Relaxed structures from a DFT study of amorphous Ru60Al15N25; melt-quenched

They can include metastable forms, forms that only their symmetry keeps from distorting, and reference structures, such as a clean host or a free molecule. Many lattices were held, and may come from another functional. Learned potentials proposed many of the starting structures, and made any amorphous part.

A cell of the glass (21 Al, 35 N and 84 Ru atoms), relaxed in PBEsol with its volume free:
140
Lattice="11.9785 0 0 0 11.9785 0 0 0 11.9785" pbc="T T T"
N 11.774 8.284 0.04
Ru 0.829 0.862 0.161
Al 8.261 6.485 0.223
Ru 1.695 4.615 0.549
Ru 3.117 11.622 0.497
N 5.898 9.073 0.571
Ru 3.953 8.8 0.667
Ru 5.148 1.429 0.753
Ru 1.254 9.452 0.754
Ru 8.384 11.602 0.752
Ru 6.619 4.503 0.951
N 11.104 1.203 1.101
Ru 4.138 3.8 1.132
Ru 10.93 11.164 1.164
Al 10.918 4.769 1.308
Ru 4.655 6.265 1.281
N 9.365 9.977 1.274
N 9.664 6.142 1.363
N 6.68 6.442 1.409
Ru 5.613 10.846 1.405
Al 11.186 7.301 1.475
Al 2.103 7.088 1.607
N 0.535 5.935 1.782
Ru 9.264 2.179 1.961
N 7.677 3.3 2.084
Ru 2.742 1.886 2.17
N 0.03 9.873 2.227
N 2.489 3.977 2.277
Ru 6.343 8.478 2.328
N 10.781 3.39 2.485
Ru 1.154 11.449 2.527
Al 3.427 10.1 2.726
Al 7.393 0.587 2.838
Ru 11.93 1.821 2.824
Ru 5.85 2.96 2.87
Al 4.699 0.61 3.144
Ru 8.536 10.05 3.075
Al 9.246 6.67 3.173
N 8.053 8.166 3.227
Ru 6.232 5.977 3.298
N 10.935 7.435 3.3
Ru 3.983 7.607 3.369
Ru 3.915 4.888 3.546
Al 0.096 5.996 3.738
Al 11.244 9.133 3.812
Ru 8.224 3.895 3.867
Ru 1.664 3.423 3.98
Ru 5.885 10.532 4.029
Ru 10.524 11.799 3.992
N 2.284 10.821 4.132
Ru 10.987 3.788 4.403
N 4.53 9.163 4.415
Ru 2.264 0.768 4.47
N 9.542 5.318 4.479
Ru 4.006 2.532 4.695
N 8.855 10.954 4.741
Ru 9.386 1.791 4.802
N 0.866 8.953 4.774
Ru 6.571 1.581 5.019
Al 2.446 6.397 4.955
N 6.704 6.904 4.978
Ru 5.918 4.186 5.218
Ru 7.663 8.611 5.151
Ru 0.66 10.858 5.304
Ru 0.147 1.658 5.436
Ru 2.726 9.144 5.351
N 0.593 6.608 5.634
Ru 4.557 0.174 5.8
Ru 8.042 5.75 5.78
Ru 4.952 6.596 5.758
Ru 10.003 9.972 5.952
N 8.137 1.116 6.129
Ru 7.431 11.151 6.065
Ru 10.87 5.665 6.215
Ru 0.914 3.967 6.266
Ru 3.507 4.48 6.335
Ru 5.372 9.257 6.252
Ru 0.106 8.378 6.456
N 3.819 10.462 6.452
N 3.165 7.354 6.617
Ru 7.799 3.199 6.696
Al 10.574 0.238 6.798
Ru 10.399 3.083 6.862
Al 9.339 7.759 6.922
Al 2.792 1.644 6.978
Ru 5.172 2.581 7.032
Ru 1.564 6.247 7.425
Ru 6.715 7.553 7.552
Ru 6.221 4.953 7.795
Ru 0.658 11.26 7.812
Ru 0.677 2.078 7.944
Al 2.186 8.812 7.909
Al 5.78 0.233 7.981
Ru 8.249 0.547 8.124
Ru 3.4 11.285 8.143
N 10.015 1.519 8.161
Ru 8.99 5.219 8.221
Ru 4.065 6.482 8.182
Al 11.759 4.427 8.429
Ru 7.201 10.035 8.5
Ru 2.471 3.994 8.587
Ru 11.051 6.869 8.637
Ru 10.796 9.484 8.619
Ru 4.726 9.069 8.818
Ru 6.763 2.625 8.972
N 8.968 9.576 8.986
N 0.991 9.854 9.205
Ru 4.146 1.638 9.32
Ru 9.246 2.897 9.255
Ru 8.524 7.639 9.472
Ru 11.233 0.96 9.648
N 5.397 5.172 9.644
Ru 1.786 0.654 9.778
N 6.04 9.853 10.043
N 3.503 3.338 10.132
Ru 1.134 5.767 10.076
Al 5.833 7.14 10.062
Ru 9.285 11.26 10.135
N 9.069 5.874 10.17
Ru 0.489 8.179 10.247
Ru 7.319 4.96 10.251
Al 7.166 0.667 10.427
Al 3.003 7.676 10.374
Ru 2.597 10.11 10.416
Ru 4.748 11.295 10.416
Ru 0.764 2.994 10.455
Ru 10.63 4.82 10.488
Ru 0.066 10.843 10.647
Ru 3.636 5.32 10.764
Ru 5.397 3.438 10.86
N 8.986 0.937 11.379
N 8.393 8.187 11.413
N 4.519 7.06 11.469
Al 7.284 9.678 11.463
Ru 2.932 2.149 11.599
Ru 10.417 2.367 11.58
Ru 7.887 2.697 11.603
Ru 10.109 9.16 11.605
N 6.131 11.938 11.816
N 11.812 3.992 11.858

A cell of the glass (21 Al, 35 N and 84 Ru atoms), relaxed in PBEsol with its volume free:
140
Lattice="12.0183 0 0 0 12.0183 0 0 0 12.0183" pbc="T T T"
Al 11.798 2.898 0.111
N 1.595 8 0.056
Ru 11.147 5.491 0.237
N 2.996 3.236 0.285
Ru 8.403 6.006 0.329
Ru 2.148 1.447 0.455
Ru 5.657 6.124 0.592
Ru 3.48 7.594 0.553
Ru 5.914 8.555 0.584
Ru 8.521 8.801 0.843
N 3.728 5.711 0.895
Ru 8.811 1.958 0.969
N 0.56 4.791 1.147
Ru 8.477 11.34 1.146
Ru 6.874 3.813 1.317
N 0.078 9.813 1.31
Ru 10.759 0.515 1.368
Ru 4.353 2.453 1.493
Al 1.285 11.295 1.531
N 10.66 2.642 1.603
Ru 6.662 1.158 1.762
Al 9.513 4.256 1.836
Ru 6.013 10.659 1.841
Ru 1.959 3.724 1.895
Al 10.326 7.327 1.924
Ru 1.321 8.389 1.926
Ru 3.576 9.681 1.994
Ru 3.983 0.061 2.301
Ru 10.404 10.177 2.384
Al 7.504 6.957 2.452
N 5.513 3.436 2.766
Ru 0.291 5.805 2.83
Ru 3.164 6 2.838
Ru 5.072 7.729 2.844
Al 11.841 2.633 3.067
Ru 2.197 1.51 3.273
Ru 7.924 9.927 3.358
Ru 9.185 0.336 3.463
Ru 5.767 5.211 3.505
N 8.872 3.83 3.577
N 2.802 4.232 3.583
N 1.301 7.394 3.553
Ru 11.859 0.074 3.729
Ru 7.182 2.828 3.714
Ru 2.214 10.87 3.897
Ru 6.608 0.26 4.128
N 11.536 4.431 4.087
Ru 11.703 8.346 4.075
N 0.358 10.214 4.102
N 10.597 1.636 4.192
Ru 3.052 8.375 4.164
Ru 4.9 10.095 4.181
Ru 4.105 3.009 4.285
Ru 8.28 5.469 4.443
Ru 9.177 7.849 4.378
Ru 1.324 3.795 4.799
Ru 4.159 0.586 4.861
Al 10.077 3.416 4.936
Ru 6.534 7.607 4.891
N 6.718 10.449 4.911
N 5.779 1.881 4.979
Al 9.99 10.466 4.953
Ru 4.218 6.346 5.202
Ru 1.587 6.411 5.179
Ru 10.864 5.965 5.333
Al 1.844 0.82 5.619
Al 8.441 0.733 6.046
Ru 11.618 1.568 5.951
Ru 6.397 5.272 6.02
Ru 0.483 10.246 6.001
Ru 7.913 9.422 6.227
Al 2.974 10.402 6.273
Ru 4.596 8.558 6.428
Ru 3.62 3.945 6.505
Ru 10.506 8.468 6.481
N 2.889 5.712 6.613
Ru 8.482 6.807 6.569
Al 6.201 2.334 6.735
Ru 5.795 11.105 6.657
N 10.16 0.663 6.783
N 8.03 2.337 7.009
N 7.77 11.291 7.078
N 5.489 3.976 7.176
Ru 0.856 5.228 7.18
Ru 0.965 7.945 7.238
Ru 11.012 3.773 7.28
Ru 8.619 4.298 7.275
Ru 1.436 2.551 7.495
Ru 3.625 0.517 7.553
N 5.59 0.804 7.605
N 2.976 8.312 7.587
N 3.377 2.455 7.667
Ru 6.322 7.302 7.744
Ru 10.763 11.078 7.677
Ru 10.678 6.38 7.796
Al 1.109 11.899 8.047
Al 3.271 6.49 8.305
Ru 10.918 1.591 8.397
Ru 8.737 8.386 8.643
Ru 3.926 9.808 8.666
N 5.058 6.29 8.842
Al 6.416 9.54 8.802
Al 5.746 4.563 8.942
N 9.646 10.096 8.926
Ru 8.5 2.159 8.974
Ru 11.317 8.834 9.035
Ru 8.253 11.539 9.03
N 7.613 4.157 9.067
N 0.979 7.92 9.18
Ru 5.633 11.897 9.301
Al 1.313 4.076 9.489
Ru 8.767 5.752 9.45
Ru 3.196 2.352 9.551
Ru 0.237 6.19 9.795
Ru 10.671 3.682 9.978
N 2.403 5.83 9.958
Ru 0.768 1.639 10.176
N 4.674 3.735 10.192
Ru 5.113 7.736 10.208
N 2.731 9.819 10.243
Ru 11.89 11.183 10.239
Ru 2.729 11.798 10.166
N 4.355 0.961 10.277
N 10.483 5.7 10.406
Al 2.394 7.934 10.375
Ru 7.443 7.798 10.737
Ru 10.081 1.108 10.772
Ru 9.974 7.574 11.023
Ru 9.581 10.183 10.953
Ru 7.498 0.934 11.051
Ru 8.186 3.604 11.056
Al 3.507 4.807 11.215
Al 5.724 2.704 11.314
Ru 6.908 10.431 11.258
N 1.237 0.042 11.41
Ru 4.275 9.976 11.386
Al 11.978 8.971 11.647
N 6.905 4.93 11.721
N 10.679 11.541 11.743
Ru 5.035 0.314 11.971

A cell of the glass (21 Al, 35 N and 84 Ru atoms), relaxed in PBEsol with its volume free:
140
Lattice="11.9949 0 0 0 11.9949 0 0 0 11.9949" pbc="T T T"
Ru 6.559 8.217 0.097
Ru 2.109 8.524 0.111
N 3.605 2.669 0.24
Ru 6.596 5.66 0.18
Ru 5.465 11.916 0.273
Ru 2.792 0.868 0.397
Ru 11.497 8.826 0.373
Al 2.97 5.817 0.57
Ru 9.549 5.479 0.67
Ru 11.955 1.246 0.788
N 9.751 7.524 0.812
N 4.764 5.378 0.887
Ru 5.25 3.466 1.231
Ru 4.778 9.686 1.202
Ru 9.478 0.044 1.337
N 5.461 1.5 1.431
Ru 7.406 1.711 1.445
Ru 9.952 2.85 1.383
Ru 7.408 10.166 1.552
N 2.272 7.235 1.669
N 2.227 4.388 1.769
Ru 2.417 10.764 1.874
Ru 8.127 7.407 2.031
Ru 7.741 4.21 2.073
Al 9.732 9.554 2.056
Ru 0.677 3.216 2.225
Ru 11.801 10.978 2.191
Ru 10.952 7.15 2.323
N 7.772 0.026 2.351
Ru 1.102 8.631 2.578
Ru 4.243 0.506 2.659
Ru 5.429 5.742 2.73
Al 1.277 5.838 2.717
Al 1.703 0.972 2.886
N 7.371 5.892 3.017
Ru 3.651 7.79 2.98
Ru 10.971 1.255 3.143
Al 10.587 4.756 3.057
Ru 6.01 8.798 3.193
Ru 3.351 3.702 3.301
Ru 6.3 11.26 3.536
Ru 6.03 2.583 3.622
Ru 8.83 2.647 3.665
N 4.141 2.025 3.884
Ru 3.989 10.188 3.862
N 0.377 2.219 3.999
Ru 8.74 0.206 4.089
Ru 11.145 9.149 4.171
Ru 8.376 9.381 4.243
Ru 1.327 10.728 4.257
N 4.548 6.423 4.357
Al 8.205 4.866 4.536
Ru 7.11 7.103 4.582
Ru 0.725 4.016 4.708
Ru 0.186 6.674 4.701
Ru 9.648 7.168 4.713
Ru 2.792 5.767 4.871
Ru 2.148 8.389 4.941
Ru 10.945 11.577 5.068
Ru 3.746 0.803 5.349
Ru 5.067 4.569 5.255
Ru 1.142 1.178 5.449
Ru 6.593 0.813 5.53
Ru 4.694 8.089 5.486
N 6.203 2.848 5.618
Ru 10.188 4.046 5.575
N 0.538 9.421 5.627
N 6.85 5.387 5.761
Ru 6.296 10.078 5.808
N 11.782 5.163 5.931
Ru 9.116 1.86 6.124
Ru 2.698 3.258 6.051
N 1.669 6.856 6.061
Ru 3.434 10.327 6.3
Ru 8.73 11.113 6.341
N 10.116 7.594 6.555
Ru 8.312 8.5 6.715
Ru 10.754 9.461 6.847
Ru 0.897 11.059 6.82
Al 7.415 3.831 6.962
Ru 4.94 2.345 7.112
Ru 6.155 6.627 7.169
Ru 10.954 0.692 7.349
N 10.586 2.704 7.316
Al 9.881 5.861 7.277
N 4.237 7.173 7.288
Al 0.889 5.721 7.396
Al 4.039 5.107 7.472
Ru 2.66 0.896 7.634
Al 2.511 7.931 7.566
N 2.073 9.714 7.644
Ru 5.096 11.776 7.552
N 1.602 4.022 7.712
Al 7.404 1.061 7.837
N 7.91 7.027 7.938
Ru 4.986 8.989 7.967
Ru 7.249 10.381 8.248
N 0.744 0.448 8.308
Al 11.839 3.617 8.526
N 11.317 5.538 8.492
N 1.538 6.922 8.696
N 11.337 8.943 8.674
Ru 9.284 2.571 8.827
Ru 3.177 10.688 8.913
N 4.775 2.501 9.04
Al 2.493 3.027 8.975
Ru 7.9 5.421 8.989
Ru 11.602 10.879 9.099
Ru 9.199 11.733 9.104
Ru 9.448 9.2 9.16
N 3.924 5.11 9.341
Ru 6.589 3.095 9.373
Ru 7.037 8.055 9.44
Al 11.892 7.339 9.459
Al 5.407 6.154 9.905
Ru 5.479 10.686 9.904
Ru 4.317 0.864 10.006
Al 2.448 6.05 9.968
Al 1.301 0.921 10.149
N 0.804 2.793 10.081
Ru 10.089 5.436 10.06
Ru 7.095 0.629 10.283
N 6.915 4.67 10.512
Ru 4.259 3.473 10.634
N 11.481 0.104 10.741
Ru 4.581 8.523 10.826
Al 8.999 7.531 11.038
Ru 7.754 10.09 10.956
Ru 9.765 1.288 11.1
Ru 11.089 3.386 11.105
N 3.271 7.196 11.162
Ru 8.434 3.607 11.277
N 0.455 7.617 11.256
Ru 10.251 10.624 11.33
N 1.578 5.22 11.368
Al 3.276 10.684 11.382
N 7.864 1.771 11.585
Ru 0.8 10.95 11.738
Ru 1.726 3.304 11.893
Al 11.957 5.897 11.99
